{"compound": "monoclinic Mo₂S₂SeTe", "space_group": "C2/m", "system": "2D slab, 2 layers", "method": "r2SCAN+rVV10", "CBM depth below vacuum [eV]": 4.49}
{"compound": "hexagonal BaAgBi", "space_group": "P6₃/mmc", "system": "(112̄0) slab, 9.8 Å film", "method": "HSEsol", "CBM depth below vacuum [eV]": 3.05}